Simulation summary

We ran r²SCAN on breithauptite (NiSb) (space group P63/mmc) (at 20 GPa) and found that its ab-plane ρ × λ is 9.688 10⁻¹⁶ Ω m² and its bulk resistivity × MFP, c direction is 10.45 10⁻¹⁶ Ω m².
We ran HSE06 on AlGa₂P₃ (space group P3m1) and found that its calculated direct gap Eg,dir is 2.926 eV.
We ran PET-MAD-S 1.6 (machine-learned potential) on TaBe2 (space group Fd-3m) and found that its lowest q = 0 optical phonon frequency ν_opt (minus sign if imaginary) is 151.8 cm-1.
We ran PBEsol on ordered In₀.₅Ga₀.₅Sb₀.₅P₁.₅ (space group P3m1) and found that its mean density of states in a window of roughly ±0.2 eV centred on EF is 0.159 states/eV per atom.
When AlGaNP (space group Pmm2) is calculated with PBEsol (remark: without LO-TO splitting), the ω_max(Γ) is 573 cm-1.
We ran PBEsol on C₂VW (space group R3m) and found that its elastic tensor component C13 is 207.5 GPa, its elastic tensor component C33 is 319.9 GPa, its elastic tensor component C44 is 59.41 GPa, its intraband plasma frequency ωp (isotropic average) is 4.968 eV, its in-plane Drude plasma frequency is 4.953 eV and its Drude plasma energy ħω_p along the c axis is 4.998 eV.
When Ag₃Cl₄K (space group Pm3̄m) is calculated with PBE+D4 (remark: doubtful: the cell and its end members may not have kept one structure), the ΔH_mix relative to AgCl (Fm3̄m) and KCl (Fm3̄m) is 65.15 meV atom⁻¹.
When NiRhRu₂ (space group P3m1) is calculated with PBEsol, the lowest q = 0 optical phonon frequency ν_opt (minus sign if imaginary) is 119.0 cm-1, the phonon contribution to the basal-plane electrical resistivity at 300 K is 11.25 uOhm cm, the phonon contribution to the c-axis resistivity at 300 K is 13.92 uOhm cm, the total EPC strength λ is 0.448 and the electronic mean free path at T = 300 K is 5.296 nm.
We ran HSE06@PBE on wurtzite beryllium monoxide (space group P6₃mc) and found that its calculated bandgap is 9.60 eV. As measured, it has a band gap of 10.5 eV.
When ordered Sc₀.₅In₀.₅N (space group P4/mmm) (+5.4% [001]/[110] shear strain) is calculated with r²SCAN, the strain energy Es is 15.62 meV atom⁻¹ and the tangential stress is 7.630 GPa.
When ordered Mg₀.₅Zn₀.₅S₀.₅Se₀.₅ (space group R3m) is calculated with PBEsol, the ΔHf is -0.97 eV/atom.
When HgY (space group Pm3̄m) is calculated with PET-OMAD-S (machine-learned potential) (remark: without LO-TO splitting), the ω_max(Γ) is 100 cm-1.